DFT results

Task: estimate the DD-PBE0 on HSE06 geometries result for a defect pair of a hydrogen interstitial defect and scandium incorporated on the hafnium sublattice in monoclinic hafnium oxide (charge -1, spin 1/2, about C1 symmetry, nucleus: Hf with 7 O at 2.04 to 2.26 Å, 5.79 Å from the atom with the most spin) (remark: this charge is never the stable one).
Answer: ∫(ρ↑ − ρ↓) dV over the atom's Voronoi cell 0.011 electrons